crystal	symmetry	theory	result
NiAuIn2	R3m	r²SCAN	density 10.33 g/cm³; mean distance to the nearest neighbour 2.646 Å; lattice constant a 3.317 Å; lattice constant c 24.57 Å; mean distance from the In site to its 12 nearest neighbours 3.149 Å
MgHg$_{3}$SeTe$_{2}$S	Pm, #6	r²SCAN	density 6.662 g/cm³; mean distance to the nearest neighbour 2.637 Å; lattice constant a 7.669 Å; lattice constant b 4.449 Å; lattice constant c 7.679 Å; β of the conventional cell 109.3 °